compound; system; functional; remark; oxygen K-edge photoabsorption onset (defined by σ reaching 0.25 Mb) [eV]; normalized first moment of the O K-edge XAS spectrum over 528–548 eV [eV]; O K-edge NEXAFS peak position (1st of 3) [eV]; absorption peak position E_peak at the O K edge (peak 2 of 3) [eV]; hν at O K-edge XAS peak 3 of 3 [eV]
InGaZnO4 in the amorphous state; "O atom (neighbours Zn at 2.09 Å (which has 3 O), In at 2.10 Å (6 O), In at 2.25 Å (5 O), In at 2.33 Å (6 O); 2.57 Å from the defect) at an O vacancy (charge 0; the missing O was bonded to 1 In, 1 Ga and 2 Zn; nearest metals Zn at 1.5 Å, Ga at 2.0 Å, Zn at 2.3 Å, In at 2.9 Å and Ga at 3.3 Å), 1 eV broadening, energy scale calibrated to ZnO's measured peak"; r2SCAN with a full core hole; "such values missed their lab check; a learned potential made the glass"; 531.41; 538.03; 532.9; 535.4; 539.7